Simulation summary

crystal & space group & case & method & remark & surface formation energy [J m-2] & measured \\
\hline
MgPd2In3 & Cmcm & (310) surface & r2SCAN meta-GGA & - & 0.98 & - \\
Mg8Hg3PdS12 & P1 & (001) surface & r2SCAN meta-GGA & - & 0.47 & - \\
LaNi2Si (0001) & R-3m & treated as non-magnetic & r2SCAN meta-GGA & - & 1.36 & - \\
TiGeO4 (100) & P-42_1m & - & r2SCAN+rVV10 & - & 1.23 & - \\
AuSn8W7O32 & P1 & (001) surface & r2SCAN meta-GGA & may be polar & 0.39 & - \\
Ca2Pt3Sn5 (103) & Pnma & - & r2SCAN meta-GGA & - & 0.84 & - \\
MgNbFe4 (211) & F-43m & - & r2SCAN meta-GGA & - & 2.23 & - \\
Ti6In2N & P4/mmm & (201) surface & r2SCAN meta-GGA & - & 1.88 & - \\
Cu2BeSnSe4 & I-4 & (123) surface & r2SCAN+rVV10 & may be polar & 0.64 & - \\
Ag2ZnSnS4 (101) & I-4 & - & r2SCAN meta-GGA & may be polar & 0.44 & - \\
CdAl5 (10-10) & P6/mmm & - & r2SCAN+rVV10 & - & 0.82 & - \\
Bi2NiO6 (103) & P4_2/mnm & - & r2SCAN meta-GGA & - & 0.94 & - \\
Y2RuO6 & P21/c & (10-4) surface & r2SCAN+rVV10 & - & 0.93 & - \\
diamond-cubic Ge (100) & - & - & r2SCAN+rVV10 & - & 1.24 & Ge (Fd-3m): surface energy 1.06 J/m² ({111} implied) \\
Sr3Bi2O (010) & Pbam & - & r2SCAN meta-GGA & - & 0.50 & - \\
Mn3Ir (20-21) & P6_3/mmc & - & r2SCAN meta-GGA & - & 1.95 & - \\
SrPt2InGe & P4/nmm & (101) surface & r2SCAN meta-GGA & - & 0.91 & - \\
PrPt4B (10-11) & P6/mmm & - & r2SCAN meta-GGA & - & 1.58 & - \\
Zr2Zn3Al (013) & Pmm2 & - & r2SCAN meta-GGA & - & 1.84 & - \\
MgGa2SnN4 (110) & I-42m & - & r2SCAN+rVV10 & - & 2.07 & - \\
orthorhombic CaMoO3 (101) & - & - & DFT (PBEsol) & - & 1.29 & - \\
chalcopyrite-type LiPN2 (001) & - & - & r2SCAN+rVV10 & may be polar & 2.83 & - \\
MnZn13 (100) & C2/m & - & r2SCAN meta-GGA & perhaps lowered by a distortion & 0.85 & - \\
Ba7CaPt8Te8O48 (0001) & P312 & - & r2SCAN meta-GGA & may be polar & 1.72 & - \\
V2FeGe (131) & Ama2 & - & r2SCAN meta-GGA & - & 2.16 & - \\
Be8GaSn7As16 & I-4 & (114) surface & r2SCAN meta-GGA & - & 0.84 & - \\
La4N3F (0001) & R-3m & - & r2SCAN meta-GGA & - & 0.39 & - \\
ThCr2Si2C (001) & P4/mmm & - & r2SCAN meta-GGA & - & 1.89 & - \\
V2WRe (311) & Fm-3m & - & r2SCAN meta-GGA & - & 3.74 & - \\
low-temperature orthorhombic La2NiO4 (111) & - & - & r2SCAN+U & - & 1.06 & - \\
Dy2RuGe2 (20-1) & C2/m & - & r2SCAN meta-GGA & - & 1.01 & - \\
MgHg3S4 (001) & I-42m & - & r2SCAN meta-GGA & - & 0.22 & - \\